Calculated properties

tin zinc oxide (Sn5ZnO6) [Cm, No. 8] was studied in DFT-r2SCAN, where its calculated Eg (direct) equals 1.147 eV.